First-principles data

Compound, Symmetry, Functional, Result
RhV5Si2, P-4m2, LDA, D(E) averaged from about 0.4 eV below to about 0.4 eV above EF 0.688 states/eV per atom
CoMgK2H6, P-3m1, SG4, D(E) averaged from about 0.2 eV below to about 0.2 eV above EF 0.291 states/eV per atom